DFT results

With mBJ, we obtain for Cs2CN2 [C2/m] a calculated energy gap of 4.22 eV.
With PET-MAD-S 1.6 (machine-learned potential), we obtain for TaNbZn [P4/nmm] a lowest zone-centre optic mode frequency (negative when imaginary) of 45.38 cm^-1.
Calculations on Ta₅MoCN₅ [P3m1, trigonal] with BEEF-vdW yield an E_form of -0.81 eV/atom.
Calculations on Mg₂LaBiO₆ [R3̄, rhombohedral] with AM05 yield a cell volume per atom of 14.3 Å^3/atom.